DFT results

Hf2KN3 [P-3m1, trigonal] was studied in DFT (PBEsol), where its formation energy equals -1.55 eV/atom. ordered Na2AuP0.5As0.5 [Amm2, orthorhombic] was studied in r2SCAN meta-GGA (remark: without LO-TO splitting), where its highest zone-center phonon equals 327 cm-1. Within HISS, Zr3Mg [Pmmm] (remark: doubtful) is found to have a mean Fermi velocity of 2.178 10⁵ m/s. ordered AuIn0.75Ga0.25O2 [P-3m1, trigonal] was studied in PET-MAD-S 1.6 (machine-learned potential), where its elastic constant C44 equals 15.69 GPa, its Poisson's ratio (Hill average) equals 0.391, its longitudinal speed of sound in a polycrystal equals 4.404 km/s, its transverse speed of sound in a polycrystal equals 1.863 km/s and its elastic Debye temperature equals 259.7 K. Within r2SCAN meta-GGA, BiRb2CsF6 [R3, rhombohedral] is found to have a lattice constant a of 6.866 Å, a lattice constant c of 16.81 Å, a density of 4.551 g/cm³, a mean distance to the nearest neighbour of 2.441 Å and a mean distance from Rb to its 6 nearest neighbours of 2.811 Å. Within HSE06 hybrid DFT, Tl3NbO4 [Imm2] (at 2 GPa) is found to have a theoretical smallest direct gap of 3.564 eV. AlScPAs [P3m1, trigonal] was studied in DFT (PBEsol), where its volume equals 24.1 Å³/atom. LaZnGe [Imma] was studied in r2SCAN meta-GGA, where its formation energy equals -0.68 eV/atom. Within DFT-LDA, V2TiS4Se2 [P-3m1, trigonal] is found to have a density of states within about 0.2 eV of the Fermi level of 0.625 states/eV per atom and a largest spin moment on one atom of 0.001 μB. Within r2SCAN+rVV10, ordered GaGeTe0.5S0.5 [P2/m, monoclinic] is found to have a hole mass (harmonic mean over directions) of 0.248 m_e, a shear modulus (Hill average) of 18.78 GPa, a Young's modulus (Hill average) of 47.86 GPa, a highest zone-centre vibration of the computed cell of 312.2 cm⁻¹, an energy of mixing from GaGeTe and GaGeS in the R-3m structure of 1.444 meV/atom and a Poisson's ratio (Hill average) of 0.274. Within r2SCAN meta-GGA, W3Si5Ge [C2, monoclinic] is found to have a volume of 13.6 Å³/atom. Within DFT (PBEsol), Ni2HfMg [Cmmm, orthorhombic] is found to have a density of states within about 0.4 eV of the Fermi level of 0.630 states/eV per atom and a highest zone-centre vibration of the computed cell of 282.7 cm⁻¹. ordered Ba0.5Sr0.5ZnSn [P-3m1, trigonal] was studied in DFT (PBEsol), where its formation energy equals -0.55 eV/atom. BiErBa2O6 [Fm-3m, cubic] was studied in DFT (PBEsol), where its volume equals 15.6 Å³/atom. Al2GaNP2 [P3m1, trigonal] was studied in r2SCAN meta-GGA, where its volume equals 16.9 Å³/atom. Within DFT (PBEsol), ordered In0.5Al0.5P0.5As0.5 [P3m1, trigonal] ([1-100] axis strained uniaxially by -1.5%) is found to have an energy relative to the unstrained cell of 1.661 meV/atom and a uniaxial stress, positive in tension of -1.417 GPa. Within PET-OMAD-S (machine-learned potential), Zn4Mg3S5Se2 [R3m, rhombohedral] is found to have a bulk modulus of 62 GPa. Within WC, Ge2C [I-4m2, tetragonal] is found to have a volume of 15.1 Å³/atom. ordered Ba1.5Ca0.5BeN2 [Amm2, orthorhombic] was studied in LAK (remark: doubtful: the cell and its end members may not have kept one structure), where its energy of mixing from Ba2BeN2 and Ca2BeN2 in the I4/mmm structure equals 76.77 meV/atom. Within DFT (PBEsol), ZnPt5 [P4/mmm, tetragonal] is found to have a volume of 14.7 Å³/atom. Within DSH, YSeF [P63mc, hexagonal] is found to have a theoretical band gap of 4.25 eV. Within DFT (PBEsol), hexagonal delafossite CuYO2 is found to have a bulk modulus of 127 GPa. Within r2SCAN meta-GGA, Ga2Na2O2SSe [Pm, monoclinic] ((001) biaxial strain, ε = +1%) (remark: without LO-TO splitting) is found to have a highest zone-center phonon of 702 cm-1. Bi2Ba2O2Te2S [C2/m, monoclinic] was studied in DFT (PBEsol), where its electron effective mass equals 0.27 m_e. Within r2SCAN meta-GGA, ZnTiHf [P4/nmm, tetragonal] is found to have a volume of 17.9 Å³/atom. Within r2SCAN+D3(BJ)-ATM, WV3C4 [P-6m2] is found to have a formation energy of -0.18 eV/atom. I4Br3F [Imm2] was studied in HSE06+D3(BJ), where its shear modulus (Hill average) equals 5.77 GPa, its Young's modulus (Hill average) equals 14.69 GPa, its highest zone-centre vibration of the computed cell equals 299.1 cm⁻¹, its energy of mixing from IBr and IF in the Cmcm structure equals 0.899 meV/atom and its Poisson's ratio (Hill average) equals 0.272. Within HSEsol, Bi2PtNi [P-3m1, trigonal] is found to have a lowest optical phonon at the zone centre (negative if imaginary) of 95.57 cm⁻¹. Within DFT (PBEsol), MgHgPb2As3P [P1] is found to have a volume of 28.5 Å³/atom. Ga2PN [P4/mmm] (-2.4% biaxial strain in the (001) plane) was studied in rev-vdW-DF2, where its density of states within about 0.2 eV of the Fermi level equals 0.403 states/eV per atom, its mean Fermi velocity equals 5.530 10⁵ m/s, its energy relative to the unstrained cell equals 14.58 meV/atom and its mean in-plane stress, positive in tension equals -7.362 GPa. Within DFT (PBEsol), Sn2Cu [Fm-3m, cubic] (using the PdSn2 cell parameters) (remark: doubtful) is found to have a density of states within about 0.2 eV of the Fermi level of 0.510 states/eV per atom and a mean Fermi velocity of 10.67 10⁵ m/s. Within optB86b-vdW, ordered Sn0.5Ge0.5S0.5Te0.5 [Pm, monoclinic] ((100) biaxial strain, ε = +0.5%) is found to have a volume of 28.1 Å³/atom.